Calculated properties

1. surface reaction CH₃OH(ads) + Br(ads) → CH₃O(ads) + HBr(ads) on Mo(111): r2SCAN+rVV10//rev-vdW-DF2 (remark: the same calculation in rev-vdW-DF2 missed its lab check) Ea relative to separately adsorbed reactants 1.75 eV
2. zinc blende AlN with B on 8.33% of the cation sites, stress-free, one quasi-random Al44B4N48 cell: r2SCAN+rVV10 Bader charge of Al (average) 2.49 e, Bader charge of B (average) 2.17 e, Bader charge of N (average) -2.46 e
3. PhEt adsorbed on Ru(10-15), PhEt: ethylbenzene: r2SCAN+rVV10//rev-vdW-DF2 (remark: the same calculation in rev-vdW-DF2 missed its lab check) adsorbate binding energy (negative = attractive) -3.17 eV, E_form using CH₄ gas and H₂ gas as references 5.41 eV
4. wurtzite indium mononitride (#186), substitutional tungsten impurity at the indium site: DD-RSH-CAM (remark: a further charge may be stable; this method missed its lab check) maximum stable charge state, q_max 3 e, lowest stable charge state q 0.00 e
5. Zr5Sn3B (P63/mcm), r2SCAN structure: r2SCAN ρλ along the a axis at constant λ 46.1 ×10⁻¹⁶ Ω m², ρλ along the c axis at constant λ 12.1 ×10⁻¹⁶ Ω m², product of bulk resistivity and electron mean free path ρ0λ (constant λ, conductivity averaged over directions) 23.8 ×10⁻¹⁶ Ω m²
6. CuAl₂ (copper dialuminide) (#140), 0.2 atomic percent excess copper: r2SCAN + transition-state theory with r2SCAN vibrations (remark: this method missed its lab check on diffusion in compounds; a lower path may exist) local Arrhenius slope −kB ∂ln D/∂(1/T) at 300 °C for net-transport, non-tracer D of Cu within the basal plane 1.63 eV, base-10 logarithm of the in-plane (basal) diffusion coefficient of Cu for net transport rather than tracer motion, in cm²/s, at 100 °C -26.6, base-10 logarithm of the in-plane (basal) diffusion coefficient of Cu for net transport rather than tracer motion, in cm²/s, at 300 °C -19.2, base-10 logarithm of the in-plane (basal) diffusion coefficient of Cu for net transport rather than tracer motion, in cm²/s, at 400 °C -16.9, frequency factor D0 for net copper transport perpendicular to the c axis (not tracer diffusion) 2e-05 cm²/s, ΔV* for Cu diffusion ⊥ c (net transport, not tracer) 1.00 atomic volumes
7. bulk SiGe (F-43m) in which 3.12% of the silicon sites are occupied by antimony (impurity density 7.3×10²⁰ cm⁻³), ordered alloy, neutral dopants in a periodic supercell, undoped r2SCAN lattice parameters, without SOC: LAK on r2SCAN geometries (remark: the same calculation in HSE06 missed its lab check) Fermi energy referenced to the VBM 1.311 eV, electron conductivity effective mass 0.383 m_e, bare plasma frequency ωp 1.62 eV
8. α-cristobalite SiO2(101) with 2.4 OSiMe3 and 2.4 OH per nm², surface C atom (bonded to 3 H, and to C of the adsorbate; 1.8 Å above the adsorbate-free surface's top heavy atom) beside reacted 3-hexyne (turned into C7H13 (with CH3 from the slab, on Si)), coverage 0.61 per nm²: r2SCAN on r2SCAN+rVV10 geometries (remark: one of several forms of this termination; other products may be lower) Bader charge on C in the ground state -0.03 e, Bader charge on C in the core-hole state, including the charge of the hole -1.10 e
9. SiO₂/Si(001) stack (structure 2), Si atom (bonded to 3 O at 1.61 to 1.63 Å and 1 Si at 2.33 Å; 3.1 Å from the defect's centre; 0.6 Å into the amorphous SiO2 from the interface) at a Si dangling bond (backed by three O) (charge 0; spin moment 1 μB; 2.6 Å into the amorphous SiO2 from the interface) in a stack: HSE06 ΔSCF (remark: atoms' shifts narrowly missed their lab check; one small model of the interface; the mean of any spin-split line; the frozen core made Si's shifts 12% too large in test molecules; includes this model's interface dipole) Si 2p binding energy shift with respect to the average in the interior of defect-free silicon 2.48 eV
10. O-vacancy defect near the interface of an amorphous Al₂O₃ film on amorphous In₃GaZn₂O₈, d_int = 1.3 Å (in a-Al₂O₃, from interface #1): TASK (remark: one site in one model; shallow levels aren't counted; a nearby site is lower; a lower state of another sort isn't counted; a lower structure may be missing) equilibrium charge state over the entire bandgap of amorphous In₃GaZn₂O₈ 2 e
11. B solute at the fcc Ir Σ5 (001) twist grain boundary, areal solute density 1/0.74 nm⁻²: PBEsol (remark: only its sign in r2SCAN was checked against measurements) change in Griffith work of interfacial separation per solute atom (Rice-Wang, negative if embrittling), solute at the energetically preferred site on either fracture surface -0.99 eV
12. aqueous conversion of [Hf(NO3)(OH)3(H2O)3] (capped octahedral, singlet, ligand bound by 1 O) to [Hf(NO3)(OH)3(H2O)2] (octahedral, singlet, ligand bound by 1 O), balanced by liquid water; ligand, in any protonation state: nitrate: PBE0-D3(BJ)/SMD//B3LYP-D4 with no outer waters (remark: not checked against measurements) ΔG°(25 °C) -26.0 kJ mol⁻¹
13. zinc-blende Si₀.₅Ge₀.₅, tungsten interstitial, chemically ordered alloy, most stable configuration at every charge state: DD-r2SCAN (remark: not checked against measurements) min eig(Pij), elastic dipole tensor, q = +1, EF − E_VBM = 0 (positive for expansion) 3.7 eV, intermediate principal double-force moment of the defect (elastic dipole, positive = expansive), charge +1, Fermi level at the top of the valence band 3.7 eV, largest principal value of the elastic dipole tensor in charge state +1 with the Fermi level at the VBM (positive for lattice expansion) 4.3 eV
14. bare α-Al2O3(0001), F atom (in F5Mo; bonded to Mo; one of 2 alike) of the adsorbed product of the step MoF6 → MoF5* + F*, coverage 0.73 per nm²: r2SCAN on r2SCAN+rVV10 geometries (remark: the product may have lower forms; less sure, as electrons probably drifted into a level that the hole pulls down) Bader charge on F in the core-hole state, including the charge of the hole 0.06 e, screening electrons gained by the adsorbate with the core hole (Bader count, which overstates charge transfer) 0.54
15. gas-phase dissociative electron attachment e⁻ + Se(OH)(OEt) → Se(OH)⁻ + OEt: ωB97M-V//ωB97X-D3(BJ) (remark: not checked against measurements; a structure keeps a stray imaginary mode) 0 K thermochemical threshold energy 0.64 eV
16. In-Ga-Zn oxide (amorphous, 3:1:1 metal atomic ratio), O atom (neighbours Ga at 1.85 Å (which has 3 O), In at 2.26 Å (6 O), In at 2.35 Å (6 O), In at 2.51 Å (7 O); 3.23 Å from the defect) at an O vacancy (charge +1; the missing O was bonded to 3 In and 1 Ga; nearest metals In at 1.9 Å, Ga at 2.0 Å, In at 2.7 Å, In at 2.7 Å and In at 3.6 Å): r2SCAN (remark: not checked against measurements; a learned potential made the glass; this form is never the stable one in HSE06) isotropic hyperfine interaction constant of the ¹⁷O nucleus -24.4 MHz, principal value of A(¹⁷O) with the smallest magnitude -15.9 MHz, ¹⁷O hyperfine tensor eigenvalue of second-largest magnitude -16.2 MHz, principal ¹⁷O hyperfine coupling constant of largest magnitude -40.9 MHz
17. InGaZnO₄ in a low-density amorphous state at 5.53 g/cm³, O atom (bonded to 2 In, 1 Ga and 1 Zn; 3.77 Å from the defect) at interstitial H (charge +1; as a hydroxyl; nearest metals Zn at 2.5 Å, Zn at 2.5 Å, In at 2.8 Å, Zn at 3.4 Å and In at 3.5 Å): r2SCAN (remark: not checked against measurements; a learned potential made the glass; without the cell's charged background, about 0.2 eV higher per unit of positive charge; with the core hole its sign may differ) initial-state O 1s core-level shift (CLS) from the mean O binding energy in the defect-free film -0.33 eV, initial-state O 1s core-level shift (CLS) from the same atom's binding energy in the pristine structure 0.18 eV
18. gas-phase reaction ZrCp2Me2 + H2O → ZrCp2Me(OH) + CH4: PBE0-D3(BJ) imaginary frequency of the transition state (absolute value) 1026 1/cm, O···H separation in the TS structure for the bond undergoing scission 1.158 Å, Zr···C separation in the TS structure for the bond undergoing scission 2.610 Å, forming C-H bond length in the transition state 1.437 Å, forming Zr-O bond length in the transition state 2.264 Å
19. beta-gallium sesquioxide, diffusion of interstitial carbon, path: the lowest for long-range travel along one line, charge +4: r2SCAN (remark: a rival form or path lies close; not checked against measurements) lowest principal value of the elastic dipole difference, saddle point minus orientation-averaged ground state (positive = expansive) -4.5 eV, second-largest eigenvalue of the migration dipole tensor P_sad − ⟨Pgs⟩, ground state averaged over its orientations, positive sign for dilation -0.9 eV, largest principal value of the saddle-point elastic dipole tensor relative to the orientationally averaged ground-state dipole tensor (positive for lattice expansion) 4.1 eV
20. adsorbed SnCl₄ on unpassivated Si(100) with a p(2×2) buckled-dimer reconstruction, undissociated, 0.85 molecules/nm²: rev-vdW-DF2//r2SCAN+rVV10 (remark: the same calculation in r2SCAN+rVV10 missed its lab check; partly dissociated, with a bond stretched by over 18%; at best metastable, as a reacted form is lower in r2SCAN+rVV10) electronic adsorption energy ΔE_ads, exothermic negative -4.25 eV
21. IrF(CO)⁺ formation via neutral loss of CO from IrF(CO)₂⁺ in the gas phase: ωB97M-V//ωB97X-D3(BJ) (remark: not checked against measurements; unsure, as CCSD(T) disagrees; includes a large, rough spin-orbit shift) dissociation energy at 0 K 2.46 eV
22. single gas-phase pair of neutral Zn and Ru atoms, lowest unrestricted SCF solution located: scalar-relativistic r2SCAN net unpaired electron count at an internuclear distance of 1.3 Å 0.00, net unpaired electron count at an internuclear distance of 1.4 Å 0.00, net unpaired electron count at an internuclear distance of 1.5 Å 2, net unpaired electron count at an internuclear distance of 1.6 Å 2, net unpaired electron count at an internuclear distance of 1.8 Å 2, net unpaired electron count at an internuclear distance of 2 Å 2
23. O-vacancy defect near the interface of an amorphous HfO₂ film on amorphous InGaZnO₄, 4.0 Å deep in the a-InGaZnO₄ layer measured from interface 1, bonded to 3 Ga: TASK (remark: one site in one model; includes a wider rearrangement of the stack; not converged with the cell's size; a lower structure may be missing; the same calculation in HSE06 missed its lab check) effective correlation energy U for defect charge q = +1 -1.34 eV
24. single gas-phase pair of neutral Be and Cd atoms, pair energy minus the sum of the isolated-atom energies, lowest state found: scalar-relativistic CCSD(T) (remark: not checked against measurements) interatomic potential at 1.6 Å 4.969 eV, interatomic potential at 1.8 Å 2.611 eV, interatomic potential at 2 Å 1.339 eV, interatomic potential at 2.4 Å 0.270 eV, interatomic potential at 2.6 Å 0.113 eV